Formula  Symmetry  Case  Functional  Result  experiment
Cu2Sb-type manganese aluminum germanide  No. 129  -  DFT (PBEsol)  a-axis length 3.849 Å; c 5.825 Å; calculated density 5.949 g/cc; mean nearest-neighbour distance 2.506 Å; closest atom–atom distance 2.499 Å  a = 3.91, c = 5.943 Å (tetragonal, X-ray diffraction), density = 5.65 g/cm³ (tetragonal)
ordered Mg0.25Cd0.75O  No. 215  Y_Cd, Y doping level: 8.33%  DFT (PBEsol)  a-axis length 4.950 Å; mean dopant–neighbour distance over the 4 closest atoms 2.141 Å; volume change per atom 0.781 %  -
Co3Ni2Si10  No. 71  -  DFT (PBE)  a-axis length 3.796 Å; b-axis lattice constant 5.381 Å; c 19.01 Å; calculated density 4.918 g/cc; mean nearest-neighbour distance 2.315 Å; average nearest-neighbor distance around Co (CN = 8) 2.317 Å  -
CaZrTa2O8  No. 5  W_Ta (site 2 of 2), site fraction 1/4  DFT (PBEsol)  a-axis length 6.824 Å; b-axis lattice constant 10.72 Å; c 4.997 Å; mean dopant–neighbour distance over the 4 closest atoms 1.893 Å; volume change per atom -0.015 %  -
1T-titanium(IV) selenide  No. 164  Al_Ti, site fraction 1/9  PBE+D3(BJ)  a-axis length 3.502 Å; c 5.832 Å; mean dopant–neighbour distance over the 6 closest atoms 2.537 Å; volume change per atom 0.998 %  -
TaMoSSe3  No. 156  Br_S, site fraction 1/4  rev-vdW-DF2  a-axis length 3.357 Å; c 12.71 Å; mean dopant–neighbour distance over the 3 closest atoms 2.631 Å; volume change per atom 0.298 %  -
SrAgSF  No. 129  Lu_Sr, site fraction 1/8  DFT (PBEsol)  a-axis length 4.002 Å; c 8.948 Å; mean dopant–neighbour distance over the 4 closest atoms 2.234 Å; volume change per atom -1.451 %  -
Hf2ZrCN2  No. 44  -  DFT (PBEsol)  a-axis length 3.220 Å; b-axis lattice constant 4.548 Å; c 9.667 Å; calculated density 11.45 g/cc; mean nearest-neighbour distance 2.253 Å; closest atom–atom distance 2.243 Å  -
elemental selenium  No. 221  -  DFT (PBEsol)  a-axis length 2.788 Å; calculated density 6.050 g/cc; mean nearest-neighbour distance 2.788 Å; average nearest-neighbor distance around Se (CN = 6) 2.788 Å  Se (phase not stated): density = 4.79 g/cm³ (at STP)
Ga2SeS  P3m1  Zn substituting for Ga (site 4 of 8), 12.5% Zn  PBE+D3(BJ)  a-axis length 3.704 Å; c 30.87 Å; mean dopant–neighbour distance over the 4 closest atoms 2.402 Å; volume change per atom -1.033 %  -
ZrSnSSe3  P3m1  As substituting for Se (site 2 of 3), under -1% of biaxial strain in the (0001) plane, 1 in 12  PBE+D3(BJ)  a-axis length 3.722 Å; c 11.76 Å; mean dopant–neighbour distance over the 3 closest atoms 2.709 Å; volume change per atom -2.384 %  -
HfSn2SiO8  No. 35  -  DFT (PBEsol)  a-axis length 6.556 Å; b-axis lattice constant 6.570 Å; c 6.173 Å  -
6H-zinc(II) sulfide  No. 186  -  DFT (PBEsol)  a-axis length 3.785 Å; c 18.57 Å; calculated density 4.214 g/cc; mean nearest-neighbour distance 2.318 Å; closest atom–atom distance 2.318 Å  a = 3.82, c = 18.72 Å (6H), density = 4.099 g/cm³ (6H)
GaAlNAs  P3m1  S substituting for As, 25% S  DFT (PBEsol)  a-axis length 3.497 Å; c 5.989 Å; mean dopant–neighbour distance over the 4 closest atoms 2.361 Å; volume change per atom -1.208 %  -
ZrPtS4  No. 156  Cl_S (site 2 of 4), Cl doping level: 6.25%  PBE+D3(BJ)  a-axis length 3.575 Å; c 11.03 Å; mean dopant–neighbour distance over the 3 closest atoms 2.650 Å; volume change per atom -0.091 %  -
ordered WSe0.25Te1.75  No. 156  -  rVV10  a-axis length 3.565 Å; c 28.26 Å  -
NiAs-type SnCu  -  -  DFT (r2SCAN)  a-axis length 4.143 Å; c 5.004 Å; calculated density 8.135 g/cc; mean nearest-neighbour distance 2.601 Å; closest atom–atom distance 2.502 Å  a = 4.198, c = 5.096 Å (NiAs type, 298 K)
Mg2AsCl  No. 156  Se_Cl, biaxially strained by -1.2% in the ordered crystal's own (0001) plane, 1 out of 9  DFT (PBEsol)  a-axis length 3.984 Å; c 6.608 Å; d_avg (doped site to nearest atom) 2.507 Å; volume change per atom 1.055 %  -
TiWSi4  No. 22  -  DFT (PBEsol)  a-axis length 4.648 Å; b-axis lattice constant 8.186 Å; c 8.536 Å  -
ordered ZnSe0.5Te0.5  No. 156  Br_Te, site fraction 1/9  DFT (PBEsol)  a-axis length 4.149 Å; c 6.775 Å; mean dopant–neighbour distance over the 4 closest atoms 2.700 Å; volume change per atom 0.553 %  -
rhombohedral tetraaluminium tricarbide  No. 166  -  DFT (PBEsol)  a-axis length 3.339 Å; c 24.99 Å  a = 3.33, c = 24.94 Å (D71)
RhCuAl2  No. 25  -  DFT (r2SCAN)  a-axis length 2.978 Å; b-axis lattice constant 5.951 Å; c 8.854 Å  -
ordered Sn0.5Ge0.5O2  No. 113  In_Sn, site fraction 1/4  DFT (PBEsol)  a-axis length 4.618 Å; c 6.144 Å; mean dopant–neighbour distance over the 6 closest atoms 2.119 Å; volume change per atom 1.294 %  -
Ga3PAs2  No. 156  N_P, site fraction 1/4  DFT (PBE)  a-axis length 3.955 Å; c 9.678 Å; mean dopant–neighbour distance over the 4 closest atoms 2.111 Å; volume change per atom -3.762 %  -
ZrSnS2Se2  No. 6  -  PBE+D3(BJ)  a-axis length 5.940 Å; b-axis lattice constant 3.697 Å; c 6.568 Å; calculated density 4.975 g/cc; mean nearest-neighbour distance 2.585 Å; conventional unit cell angle β 91.30 degrees  -
Hf6ZrN7  No. 12  -  DFT (r2SCAN)  a-axis length 10.62 Å; b-axis lattice constant 3.190 Å; c 9.608 Å; conventional unit cell angle β 95.67 degrees  -
nickel  -  thin (001)-oriented layer, with a thickness of about 9 Å  DFT (PBEsol)  a-axis length 2.449 Å; mean nearest-neighbour distance 2.417 Å; thickness between the outermost atoms 6.851 Å  -
MgZn2Te3  No. 156  P_Te (next to 1 Mg and 3 Zn), P doping level: 16.7%  DFT (r2SCAN)  a-axis length 4.296 Å; c 10.65 Å; mean dopant–neighbour distance over the 4 closest atoms 2.504 Å; volume change per atom -6.067 %  -
iron(III) oxyfluoride  No. 31  -  DFT (PBEsol)  a-axis length 2.983 Å; b-axis lattice constant 4.613 Å; c 4.630 Å  -
Al2NP  No. 156  Ge_N, site fraction 1/9  DFT (LDA)  a-axis length 3.469 Å; c 5.853 Å; mean dopant–neighbour distance over the 4 closest atoms 2.364 Å; volume change per atom 3.820 %  -
C15 YFe2  -  -  DFT (PBE)  a-axis length 7.262 Å  a = 7.35 Å (MgCu2 type, X-ray diffraction)
LiGaSSe  No. 31  Pb_Ga, site fraction 1/8  DFT (PBEsol)  a-axis length 3.913 Å; b-axis lattice constant 8.257 Å; c 5.499 Å; mean dopant–neighbour distance over the 4 closest atoms 2.791 Å; volume change per atom 2.129 %  -